Calculated properties

- InPd2Sr [P6_3/mmc], (10-10) slab, 4.0 Å thick: HSE (remark: doubtful) electronic DOS in a window of about ±0.2 eV centered on the Fermi energy 0.454 states/eV per atom
- Nb5Pd2 [I4/mmm]: GGA-PBEsol electronic DOS in a window of about ±0.4 eV centered on the Fermi energy 0.906 states/eV per atom
- In3Ir2Mg3Rh [P-62m], (10-10) slab, 19.9 Å thick: SCAN+rVV10 (remark: doubtful: it includes the strain energy of another functional's geometry) surface energy per unit area 1.60 J/m^2
- ZnSiO3 (zinc metasilicate) [R32], neutral H interstitial, 40-atom supercell, elemental reference states: PBEsol+D3(BJ) (remark: doubtful: it includes the strain energy of another functional's geometry) energy of formation 3.17 eV